First-principles data

bare monoclinic HfO2(001), surface Hf atom (bonded to 5 O, and to O of the adsorbate; 0.8 Å below the adsorbate-free surface's top heavy atom) beside reacted O3 (split into O2 (on Hf) and O (on Hf and O)), coverage 0.95 per nm²
functional: r²SCAN ΔSCF on r²SCAN+rVV10 geometries
remark: its lab check passed, but had no case like this; the surface is metastable, as it has a lower form; other products may be lower; less sure for a transition metal in a compound
core-level Hf 4f7/2 binding-energy shift (relative to the substrate's own line): -0.11 eV
initial-state part of the Hf 4f7/2 shift (relative to the substrate's own line): -0.28 eV
final-state (screening) part of the Hf 4f7/2 shift (relative to the substrate's own line): 0.17 eV